First-principles data

crystal; space group; case; functional; remark; result
rhombohedral LAO; No. 167; Cu on the Al site, defect charge of +2; r²SCAN; "such values missed their lab check, which had only other elements; the ground state's spin is unsure"; "initial-state chemical shift of the La 3d binding energy with respect to the defect-free host, averaged over 8 atoms located 3.3 Å from the center of the defect 0.17 eV; Al 2p XPS binding energy shift from the pristine host (initial-state approximation, one atom 3.8 Å away from the defect center) 0.32 eV; Al 2p XPS binding energy shift from the pristine host (initial-state approximation, one atom 3.9 Å away from the defect center) 0.32 eV"
A-type lanthana; -; pair made of a vacancy on the O sublattice and Si on the La site, q = +1, 4-fold coordinated O site, host O–La bond lengths 2.37–2.45 Å; r²SCAN; such values missed their lab check, which had only other elements; "La 3d XPS binding energy shift from the pristine host (initial-state approximation, one atom 2.8 Å away from the defect center) 0.09 eV; initial-state chemical shift of the La 3d binding energy with respect to the defect-free host, averaged over 2 atoms located 3.1 Å from the center of the defect 0.20 eV; initial-state chemical shift of the La 3d binding energy with respect to the defect-free host, averaged over 3 atoms located 3.9 Å from the center of the defect 0.16 eV; initial-state chemical shift of the La 3d binding energy with respect to the defect-free host, averaged over 2 atoms located 4.0 Å from the center of the defect 0.28 eV; initial-state chemical shift of the La 3d binding energy with respect to the defect-free host, averaged over 2 atoms located 5.6 Å from the center of the defect -0.27 eV"